Calculated properties

1. Ti4CoAg8Al3 (space group P4/mmm, #123), at 8 gigapascals: MACE-MPA-0 (machine-learned potential) (remark: doubtful: it relaxed to a cell whose proportions differ from the given one's by over 8%) volume per atom 15.6 A^3/atom
2. bismuth telluride (Bi2Te3) (space group R-3c, #167): PBEsol directional harmonic mean hole mass ⟨1/mh*⟩⁻¹ 0.708 m0 [measured: Bi2Te3 (R-3m): hole mass 0.21 m_e (300 K)]
3. MnPd4 (space group P-1, #2), [010] axis strained by +1%, remaining dimensions unchanged: r²SCAN magnetic moment 0.00 μB/atom
4. Na2BaBe2F8 (space group R-3m): HSE06 calculated density 3.603 g/cm^3, nearest-neighbor distance averaged over all atoms 1.769 Å, a 5.311 Å, c lattice constant 20.00 Å, mean distance d_avg of the 6 nearest atoms from the Ba site 2.637 Å